* Ti2C (Fd-3m), -1.6% biaxial strain in the (110) plane: PBEsol near-Fermi-level density of states (DOS, window half-width ≈ 0.4 eV) 0.530 states/eV per atom, ΔE vs. the undeformed cell 6.970 meV/atom, avg. in-plane stress (+ = tension) -5.299 GPa
* ReMo$_2$WSe$_8$ (Pmm2), -2% biaxial strain parallel to (010): PBE+D3(BJ) near-Fermi-level density of states (DOS, window half-width ≈ 0.4 eV) 0.211 states/eV per atom, ΔE vs. the undeformed cell 10.55 meV/atom, avg. in-plane stress (+ = tension) -4.273 GPa